crystal, symmetry, system, functional, result
La6As2SeS3, C2/m, "neutral S-on-As antisite, 36-atom cell", r2SCAN+SOC, density of states within about 0.4 eV of the Fermi level 0.478 states/eV per atom
Ni5Cu3In4, "P2/m, no. 10", "neutral v_Cu (next to 4 In and 8 Ni), supercell of 24 atoms", hybrid DFT (HSE06), density of states within about 0.4 eV of the Fermi level 0.379 states/eV per atom
1T-HfTe2, P-3m1, "Nb substituting for Hf, 1 in 9", DFT (LDA), density of states within about 0.4 eV of the Fermi level 0.365 states/eV per atom
Cs2Mo3As3, "P-6m2, no. 187", "Ge_As (site 2 of 2), substitution level 1/12", DFT-PBEsol, density of states within about 0.4 eV of the Fermi level 0.600 states/eV per atom
Ti6Al3C2N, P6322, -, vdW-DF-cx, density of states within about 0.4 eV of the Fermi level 0.412 states/eV per atom
B2 RuAl, -, -, HISS, density of states within about 0.4 eV of the Fermi level 0.546 states/eV per atom
LaPd, "Pnma, no. 62", -, TM, density of states within about 0.4 eV of the Fermi level 0.780 states/eV per atom
YZr3N4, "Cmmm, no. 65", "neutral v_N (next to 2 Y and 4 Zr), supercell of 32 atoms", DFT-PBEsol, density of states within about 0.4 eV of the Fermi level 0.300 states/eV per atom
Zr3Ir, Pm-3n, -, hybrid DFT (HSE06), density of states within about 0.4 eV of the Fermi level 0.963 states/eV per atom
CoPdAu2In, "P3m1, no. 156", "Ag_In, substitution level 1/6", hybrid DFT (HSE06), density of states within about 0.4 eV of the Fermi level 0.343 states/eV per atom; net spin moment of the cell 0.043 μB; largest spin moment on one atom 2.158 μB
RuNi4Al5, "P4/mmm, no. 123", "Pb_Al (site 3 of 3), substitution level 1/20", r2SCAN+SOC, density of states within about 0.4 eV of the Fermi level 0.434 states/eV per atom
Sc7P3, "P63mc, no. 186", "neutral v_Sc (site 1 of 3), supercell of 40 atoms", hybrid DFT (HSE06), density of states within about 0.4 eV of the Fermi level 0.602 states/eV per atom
Fe3Al, I4/mmm, "Ge substituting for Al, 1 in 8", DFT (r2SCAN), density of states within about 0.4 eV of the Fermi level 0.722 states/eV per atom; spin polarisation near the Fermi level -46.17 %; net spin moment of the cell 55.19 μB; largest spin moment on one atom 2.557 μB
Ba2Ir3O9, "I23, no. 197", "H_O (site 2 of 2), substitution level 1/18", mBEEF, density of states within about 0.4 eV of the Fermi level 0.465 states/eV per atom
Ti2Ru4PtAl3, Cm, "Ga substituting for Al (next to 3 Al, 8 Ru and 3 Ti), 1 in 9", rev-vdW-DF2, density of states within about 0.4 eV of the Fermi level 0.367 states/eV per atom
Nb3Ir, Pm-3n, -, r2SCAN+SOC, density of states within about 0.4 eV of the Fermi level 0.664 states/eV per atom
CuPd7Ag10, "P1, no. 1", two solute atoms far from each other, optB88-vdW, density of states within about 0.4 eV of the Fermi level 0.372 states/eV per atom
Co2Pd3Ni, "Cm, no. 8", -, DFT (r2SCAN), density of states within about 0.4 eV of the Fermi level 0.895 states/eV per atom; spin polarisation near the Fermi level -68.29 %; largest spin moment on one atom 2.165 μB
Ta3RhCo8, "P2/m, no. 10", "Ti_Ta (next to 10 Co and 2 Rh), substitution level 1/6", SOGGA, density of states within about 0.4 eV of the Fermi level 1.132 states/eV per atom
A15 Ti3Ir, "Pm-3n, no. 223", "Al_Ti, substitution level 1/24", vdW-DF3-opt2, density of states within about 0.4 eV of the Fermi level 1.293 states/eV per atom
InGa3N2As2, Pm, -, HSEsol, density of states within about 0.4 eV of the Fermi level 0.067 states/eV per atom
pyrochlore Y2Ir2O7, -, "Se_O (next to 2 Ir), substitution level 1/28", DFT-PBEsol, density of states within about 0.4 eV of the Fermi level 0.451 states/eV per atom
Ta2VW3, "P4/mmm, no. 123", "neutral Va_W (14-fold site), supercell of 24 atoms", DFT (r2SCAN), density of states within about 0.4 eV of the Fermi level 0.857 states/eV per atom
Sr3Mg2Zn7, "C2/m, no. 12", -, SG4, density of states within about 0.4 eV of the Fermi level 0.516 states/eV per atom